Formula & Space group & Theory & Cesium 5p occupation number per atom & Normalized first moment of the occupied Cs 5p projected density of states about the VBM [eV] & Palladium 4d occupation number per atom & Normalized first moment of the occupied Pd 4d projected density of states about the VBM [eV] & Germanium 4s occupation number per atom & Normalized first moment of the occupied Ge 4s projected density of states about the VBM [eV] \\
\hline
Cs4PdGe2O7 & P-1 & r²SCAN & 5.9 & -7.72 & 8.6 & -1.56 & 0.5 & -7.20 \\